| formula | system | theory | remark | common logarithm of the fraction of sites occupied by the intact molecule at equilibrium at 250 °C, disregarding reactions |
|---|---|---|---|---|
| amorphous SiO2 with 4.1 OH per nm² | Mo(CO)6 adsorbed on a full inhibitor layer of HCOOH (bound by HCOOH + OH* → CHO2* + H2O; 4.1 per nm²), 1.45 nm² cell, gas at 10 Pa | transition-state theory on optB88-vdW//r²SCAN+rVV10 | not checked against measurements; one patch of a glass that a learned potential made; the slab has a lower form; with estimated vibrations | -6.7 |